PET-OMat-S (machine-learned potential) run on corundum-type Ti2O3 in No. 167, (0001) slab, 7.0 Å film finished: surface energy per unit area = 1.23 J/m^2
WC run on rutile MoO2 in No. 136, (001) slab, 6.7 Å film finished: surface energy per unit area = 1.73 J/m^2
DFT (PBEsol) run on Co in Fm-3m, (111) surface, 16.1 Å film finished: net spin moment = 1.64 μB per atom
rev-vdW-DF2 run on BN in No. 187, 2D sheet, 4 layers (remark: doubtful) finished: CBM depth below vacuum = 1.74 eV; vs expt.: BN (cubic, F-43m): electron affinity -0.3 eV
MACE-MPA-0 (machine-learned potential) run on ordered Ga1.5Al0.5O3 in No. 146, Ge-for-Al substitution (GeAl), 1 in 4 finished: substitutional energy = 3.95 eV
DFT (r2SCAN) run on ordered Hf0.25Ti0.75O2 in No. 121 finished: volume per atom = 10.2 Å³ per atom
DFT (PBE) run on LuAu2In in Fm-3m, neutral Lu-on-Au antisite, 32-atom cell, from the pure elements finished: formation energy = 1.00 eV
DFT (PBE) run on ordered CdS0.75Se0.25 in No. 156, neutral Cd vacancy (VCd) (site 1 of 4), 32-atom cell finished: calculated largest E_g near the Fermi energy = 1.001 eV, calculated energy gap between occupied and unoccupied states = 0.000 eV